Simulation summary

Mg6Cu2Ag in Immm by DFT-r2SCAN => average net Bader charge per Mg atom 1.38 e, average net Bader charge per Cu atom -2.71 e, average net Bader charge per Ag atom -2.88 e
YBi₂O₄Br in No. 123 by DFT-r2SCAN => average net Bader charge per Y atom 2.29 e, average net Bader charge per Bi atom 1.87 e, average net Bader charge per O atom -1.32 e, average net Bader charge per Br atom -0.72 e
Sr₂ZrPt₄Sn₃ in No. 115 by DFT-r2SCAN => average net Bader charge per Sr atom 1.42 e, average net Bader charge per Zr atom 1.56 e, average net Bader charge per Pt atom -1.41 e, average net Bader charge per Sn atom 0.41 e
SrLaGaS₄ in No. 11 by r2SCAN+rVV10 => average net Bader charge per Sr atom 1.58 e, average net Bader charge per La atom 1.94 e, average net Bader charge per Ga atom 1.26 e, average net Bader charge per S atom -1.20 e
MgPtZn in Cmcm by DFT-r2SCAN => average net Bader charge per Mg atom 1.60 e, average net Bader charge per Pt atom -1.85 e, average net Bader charge per Zn atom 0.24 e
Ba₃SrPd₈ in No. 160 by DFT-r2SCAN => average net Bader charge per Ba atom 1.16 e, average net Bader charge per Sr atom 1.35 e, average net Bader charge per Pd atom -0.60 e
Sc₃Ti in No. 25 by DFT-r2SCAN => average net Bader charge per Ti atom -1.76 e
Ge₄Se₉ in No. 29 by r2SCAN+rVV10 => average net Bader charge per Ge atom 1.01 e, average net Bader charge per Se atom -0.45 e